Computed values

clean Ta(110), surface Ta atom (bonded to 10 Ta, and to 2 C and W of the adsorbate; level with the adsorbate-free surface's top heavy atom; one of 2 alike) beside the adsorbed product of the step W(CO)5* → W(CO)4* + CO* (earlier: W(CO)6 dissociates at its bond to CO), surface coverage 0.81 nm⁻² | r2SCAN+rVV10 (remark: the product may have lower forms) | Ta-Ta bond length (min): 2.72 Å | maximum Ta–Ta bond length: 3.60 Å | shortest Ta(surface)–C(adsorbate) bond length: 2.15 Å | longest Ta–C bond length to the adsorbate: 2.21 Å | length of the Ta-W bond to the adsorbed species: 2.65 Å